Relaxed structures from a DFT study of C on Al's site next to Zn on Al's site in Al2O3 (R-3c)

They can include metastable forms, forms that only their symmetry keeps from distorting, and reference structures, such as a clean host or a free molecule. Many lattices were held, and may come from another functional. Learned potentials proposed many of the starting structures, and made any amorphous part.

A supercell with the defect (74 Al, 1 C, 114 O and 1 Zn atoms, charge +3, net moment 3 μB), relaxed in HSE06:
190
Lattice="4.7596 10.9917 -4.3321 7.1393 -9.6178 -4.3321 -11.8989 -1.374 -4.3321" pbc="T T T"
O 1.001 1.213 -11.881
Al -0.006 -0.072 -11.062
Al -0.001 -2.766 -10.584
Al 2.396 1.315 -10.553
Al -2.442 1.388 -10.553
O -3.11 -2.859 -9.75
O -0.737 -1.257 -9.752
O -0.728 1.308 -9.774
O 1.608 2.84 -9.774
O -0.887 4.097 -9.774
O -3.103 5.387 -9.752
O -3.111 -5.396 -9.749
O -0.929 -4.127 -9.749
O 1.652 -2.87 -9.749
O 4.038 -1.271 -9.745
O -3.311 0.001 -9.747
O 1.452 -0.025 -9.706
O 6.22 0.006 -9.749
O 4.031 1.256 -9.747
O -3.131 2.876 -9.706
Al 0 -5.499 -8.895
Al -2.391 -1.366 -8.909
Al 2.391 -1.392 -8.9
Al 7.148 -1.344 -8.909
Al -4.784 2.746 -8.901
Al 4.755 2.737 -8.909
Al -2.371 6.873 -8.909
Al -4.694 -5.447 -8.823
Al -0.002 2.748 -8.795
Al -2.356 -4.097 -8.412
Al 2.368 -4.115 -8.444
Al -4.774 0.002 -8.425
Al 0.014 -0.022 -8.411
Al 4.762 -0.011 -8.425
Al 9.516 0.02 -8.422
Al -2.41 4.119 -8.411
Al 2.389 4.148 -8.411
Al -4.754 8.209 -8.412
O -1.693 -8.363 -7.608
O 0.714 -6.768 -7.581
O -6.193 -5.526 -7.608
O -1.432 -5.469 -7.575
O 3.313 -5.544 -7.584
O 5.494 -4.265 -7.558
O -4.011 -4.181 -7.572
O 0.747 -4.239 -7.577
O 3.119 -2.663 -7.579
O -6.405 -2.642 -7.585
O -1.64 -2.618 -7.586
O 7.865 -2.618 -7.594
O -3.834 -1.359 -7.585
O 0.929 -1.392 -7.576
O 5.688 -1.382 -7.58
O 10.437 -1.358 -7.581
O -6.425 -0.115 -7.58
O -1.643 -0.09 -7.583
O 3.119 -0.132 -7.586
O 7.868 -0.101 -7.585
O -4.057 1.485 -7.587
O 0.716 1.481 -7.557
O 5.47 1.484 -7.585
O 10.259 1.524 -7.608
O 3.277 2.746 -7.583
O 8.003 2.741 -7.572
O -6.249 2.751 -7.579
O -1.459 2.76 -7.557
O -4.053 4.011 -7.576
O 0.736 4.004 -7.558
O 5.463 4.013 -7.587
O -6.428 5.593 -7.577
O -1.64 5.589 -7.584
O 3.117 5.625 -7.576
O -3.831 6.849 -7.586
O 0.931 6.891 -7.587
O -6.404 8.095 -7.575
O -1.643 8.119 -7.585
O -3.998 9.685 -7.572
O -6.593 -8.345 -7.549
O -3.934 -6.607 -7.548
Zn -4.762 -8.244 -7.133
Al 2.387 1.345 -6.768
Al -2.412 1.381 -6.768
Al 0.018 5.518 -6.768
Al 2.349 -6.904 -6.732
Al -7.202 -6.83 -6.73
Al -2.318 -6.836 -6.73
Al 0.009 -2.755 -6.748
Al 4.769 -2.751 -6.738
Al -4.76 -2.72 -6.739
Al 9.501 -2.706 -6.732
Al -7.15 1.366 -6.738
Al 7.112 1.362 -6.739
Al -4.773 5.49 -6.748
Al 4.758 5.509 -6.748
Al -2.359 9.603 -6.739
Al 2.382 -9.618 -6.258
Al 0.013 -5.485 -6.252
Al 4.706 -5.483 -6.278
Al -7.144 -1.369 -6.258
Al -2.385 -1.38 -6.272
Al 2.396 -1.394 -6.265
Al 7.134 -1.378 -6.258
Al -4.789 2.743 -6.265
Al 4.764 2.748 -6.272
Al -9.484 2.786 -6.278
Al -2.386 6.876 -6.272
Al 2.386 6.896 -6.265
Al 7.12 6.878 -6.252
Al -4.72 -5.45 -6.221
Al -0.002 2.748 -6.216
O 6.486 -7.98 -5.48
C 7.137 -6.87 -5.494
O 6.501 -5.75 -5.48
O 1.667 0.104 -5.456
O -10.613 1.366 -5.48
O -3.127 2.624 -5.455
O 1.452 5.516 -5.456
O 4.053 -9.688 -5.416
O 1.648 -8.131 -5.418
O -0.926 -6.877 -5.42
O 3.846 -6.864 -5.417
O -3.087 -5.598 -5.374
O 1.656 -5.608 -5.417
O -5.487 -4.004 -5.415
O -0.723 -4.002 -5.416
O 4.048 -4.034 -5.406
O 6.238 -2.789 -5.416
O -8.065 -2.748 -5.418
O -3.301 -2.735 -5.413
O 1.462 -2.746 -5.406
O -10.261 -1.479 -5.418
O -5.499 -1.484 -5.418
O -0.732 -1.489 -5.422
O 4.047 -1.507 -5.42
O -7.918 0.112 -5.416
O -3.119 0.103 -5.425
O 6.411 0.104 -5.418
O -5.712 1.368 -5.42
O -0.923 1.391 -5.367
O 3.847 1.373 -5.424
O -7.901 2.632 -5.406
O 1.634 2.629 -5.368
O 6.396 2.633 -5.413
O -5.492 4.227 -5.406
O -0.717 4.224 -5.368
O 4.032 4.234 -5.422
O -3.306 5.499 -5.422
O 6.204 5.499 -5.417
O -0.735 6.77 -5.424
O 4.024 6.763 -5.406
O 1.658 8.383 -5.42
O 6.405 8.363 -5.417
O 3.847 9.647 -5.407
Al 0.002 -0.025 -4.662
Al -2.406 4.131 -4.662
Al 2.397 4.139 -4.662
Al -2.373 -4.101 -4.568
Al 2.379 -4.118 -4.563
Al -4.793 -0.005 -4.577
Al 4.778 -0.024 -4.577
Al 4.753 8.244 -4.563
Al 4.681 -8.209 -4.491
Al -9.513 -0.084 -4.491
Al 2.343 -6.859 -4.08
Al -0.003 -2.759 -4.112
Al 4.775 -2.757 -4.09
Al -4.754 -2.738 -4.092
Al -2.429 1.288 -4.143
Al -7.158 1.364 -4.09
Al 2.476 1.377 -4.143
Al 4.768 5.502 -4.112
Al -0.053 5.58 -4.143
O 0.762 -1.226 -3.253
O -6.229 -0.003 -3.254
O 3.316 -0.008 -3.262
O 0.844 1.052 -3.301
O -4.049 1.253 -3.262
O -1.894 2.863 -3.301
O 1.044 4.329 -3.301
O 3.058 5.397 -3.253
O 3.07 -5.373 -3.243
O 0.915 -4.101 -3.245
O 3.121 -2.865 -3.249
O -1.636 -2.836 -3.247
O -4.03 -1.25 -3.248
O -1.436 0.023 -3.226
O 3.075 2.869 -3.226
Al -2.385 -1.362 -2.406
Al 2.422 -1.381 -2.4
Al 0.012 -0.051 -1.946

A supercell with the defect (74 Al, 1 C, 114 O and 1 Zn atoms, charge +3, net moment 1 μB), relaxed in HSE06:
190
Lattice="4.7596 10.9917 -4.3321 7.1393 -9.6178 -4.3321 -11.8989 -1.374 -4.3321" pbc="T T T"
O 1.001 1.213 -11.881
Al -0.006 -0.072 -11.062
Al -0.001 -2.766 -10.584
Al 2.395 1.315 -10.552
Al -2.442 1.389 -10.553
O -3.11 -2.859 -9.75
O -0.737 -1.257 -9.752
O -0.728 1.308 -9.774
O 1.608 2.84 -9.774
O -0.887 4.098 -9.774
O -3.103 5.387 -9.751
O -3.111 -5.396 -9.749
O -0.929 -4.127 -9.749
O 1.652 -2.87 -9.748
O 4.038 -1.271 -9.745
O -3.311 0.001 -9.747
O 1.452 -0.025 -9.706
O 6.22 0.006 -9.749
O 4.031 1.257 -9.747
O -3.131 2.876 -9.706
Al 0 -5.499 -8.895
Al -2.391 -1.366 -8.909
Al 2.391 -1.392 -8.9
Al 7.148 -1.344 -8.909
Al -4.784 2.746 -8.9
Al 4.755 2.737 -8.909
Al -2.371 6.874 -8.909
Al -4.694 -5.446 -8.823
Al -0.002 2.749 -8.794
Al -2.356 -4.097 -8.412
Al 2.368 -4.115 -8.444
Al -4.774 0.002 -8.425
Al 0.014 -0.022 -8.411
Al 4.762 -0.011 -8.424
Al 9.516 0.02 -8.422
Al -2.41 4.119 -8.411
Al 2.389 4.148 -8.411
Al -4.754 8.209 -8.412
O -1.693 -8.363 -7.608
O 0.714 -6.768 -7.581
O -6.193 -5.526 -7.608
O -1.432 -5.469 -7.575
O 3.313 -5.544 -7.584
O 5.494 -4.265 -7.558
O -4.012 -4.181 -7.572
O 0.747 -4.239 -7.577
O 3.119 -2.662 -7.579
O -6.405 -2.642 -7.585
O -1.64 -2.618 -7.586
O 7.865 -2.618 -7.594
O -3.834 -1.359 -7.585
O 0.929 -1.391 -7.576
O 5.688 -1.382 -7.58
O 10.437 -1.358 -7.581
O -6.425 -0.115 -7.58
O -1.643 -0.091 -7.584
O 3.119 -0.131 -7.586
O 7.868 -0.101 -7.585
O -4.057 1.485 -7.587
O 0.716 1.481 -7.558
O 5.47 1.484 -7.585
O 10.259 1.524 -7.607
O 3.277 2.747 -7.584
O 8.003 2.741 -7.572
O -6.249 2.751 -7.579
O -1.459 2.761 -7.558
O -4.053 4.012 -7.576
O 0.736 4.004 -7.558
O 5.463 4.014 -7.586
O -6.428 5.593 -7.577
O -1.64 5.589 -7.584
O 3.117 5.625 -7.576
O -3.831 6.849 -7.586
O 0.931 6.892 -7.587
O -6.404 8.096 -7.574
O -1.643 8.12 -7.584
O -3.998 9.685 -7.572
O -6.593 -8.345 -7.548
O -3.934 -6.607 -7.548
Zn -4.762 -8.244 -7.133
Al 2.386 1.346 -6.768
Al -2.411 1.381 -6.768
Al 0.018 5.519 -6.768
Al 2.349 -6.904 -6.731
Al -7.202 -6.83 -6.73
Al -2.318 -6.836 -6.73
Al 0.009 -2.754 -6.748
Al 4.769 -2.75 -6.738
Al -4.761 -2.719 -6.738
Al 9.501 -2.706 -6.732
Al -7.15 1.366 -6.738
Al 7.112 1.362 -6.739
Al -4.774 5.49 -6.747
Al 4.758 5.51 -6.748
Al -2.359 9.603 -6.738
Al 2.382 -9.617 -6.258
Al 0.013 -5.485 -6.252
Al 4.706 -5.482 -6.277
Al -7.144 -1.369 -6.258
Al -2.386 -1.38 -6.272
Al 2.396 -1.394 -6.264
Al 7.134 -1.377 -6.258
Al -4.789 2.743 -6.264
Al 4.764 2.749 -6.272
Al -9.485 2.786 -6.278
Al -2.386 6.876 -6.272
Al 2.386 6.896 -6.264
Al 7.121 6.878 -6.252
Al -4.72 -5.45 -6.221
Al -0.002 2.748 -6.216
O 6.486 -7.98 -5.48
C 7.137 -6.869 -5.494
O 6.501 -5.749 -5.48
O 1.667 0.105 -5.455
O -10.613 1.366 -5.48
O -3.127 2.625 -5.455
O 1.452 5.516 -5.455
O 4.053 -9.688 -5.415
O 1.648 -8.131 -5.418
O -0.926 -6.877 -5.42
O 3.846 -6.863 -5.417
O -3.087 -5.597 -5.374
O 1.656 -5.607 -5.416
O -5.487 -4.004 -5.415
O -0.723 -4.002 -5.416
O 4.048 -4.034 -5.406
O 6.238 -2.788 -5.416
O -8.065 -2.748 -5.418
O -3.301 -2.735 -5.413
O 1.461 -2.746 -5.406
O -10.261 -1.479 -5.417
O -5.499 -1.483 -5.418
O -0.733 -1.488 -5.422
O 4.047 -1.507 -5.42
O -7.918 0.112 -5.415
O -3.119 0.103 -5.424
O 6.41 0.105 -5.418
O -5.712 1.369 -5.42
O -0.924 1.391 -5.368
O 3.847 1.373 -5.424
O -7.901 2.633 -5.406
O 1.634 2.629 -5.369
O 6.396 2.633 -5.413
O -5.492 4.227 -5.406
O -0.717 4.224 -5.367
O 4.032 4.235 -5.422
O -3.307 5.499 -5.422
O 6.204 5.499 -5.417
O -0.735 6.77 -5.424
O 4.024 6.763 -5.406
O 1.658 8.383 -5.42
O 6.405 8.363 -5.417
O 3.847 9.647 -5.406
Al 0.001 -0.024 -4.662
Al -2.406 4.131 -4.661
Al 2.397 4.138 -4.662
Al -2.373 -4.101 -4.568
Al 2.379 -4.117 -4.563
Al -4.793 -0.005 -4.577
Al 4.777 -0.023 -4.577
Al 4.753 8.244 -4.563
Al 4.681 -8.209 -4.491
Al -9.513 -0.083 -4.49
Al 2.343 -6.858 -4.08
Al -0.003 -2.759 -4.112
Al 4.774 -2.756 -4.09
Al -4.754 -2.738 -4.092
Al -2.429 1.288 -4.143
Al -7.158 1.364 -4.09
Al 2.475 1.377 -4.143
Al 4.767 5.502 -4.112
Al -0.054 5.58 -4.143
O 0.762 -1.225 -3.253
O -6.229 -0.003 -3.253
O 3.315 -0.008 -3.262
O 0.843 1.054 -3.3
O -4.049 1.254 -3.262
O -1.893 2.863 -3.3
O 1.043 4.329 -3.3
O 3.057 5.397 -3.253
O 3.07 -5.372 -3.243
O 0.915 -4.1 -3.245
O 3.121 -2.865 -3.248
O -1.636 -2.835 -3.247
O -4.03 -1.25 -3.247
O -1.436 0.023 -3.226
O 3.075 2.869 -3.226
Al -2.385 -1.362 -2.405
Al 2.422 -1.381 -2.399
Al 0.012 -0.05 -1.945
